Computed values

CePtSi (I41md) | r2SCAN | mean atomic volume: 21.4 Å³/atom
Co3SnB (Pm-3m) | r2SCAN | mean atomic volume: 11.5 Å³/atom